DFT results

At the BEEF-vdW level, a neutral vacancy on the As sublattice (V(As)) (4-fold site) in Be4NaAs3 (space group No. 166) (pure-element reservoirs, 32-atom supercell) shows an E_f of 2.96 eV. According to HSE, a neutral vacancy on the In sublattice (V(In)) (site 1 of 7) in In7P4As3 (space group No. 8) (pure-element reservoirs, 42-atom supercell) (remark: doubtful: it includes the strain energy of another functional's geometry) has an E_f of 5.16 eV. At the HSE level, I substituting for Se (site 3 of 5) in Ti3Se5 (space group P-1) (1 in 20) shows a N(E) within ~0.4 eV of E_F of 0.366 states/eV per atom. According to r²SCAN, the (0001) face of Co3Ti4 (space group No. 176) (10.5 Å thick film) has an E_vac − E_F of 4.00 eV.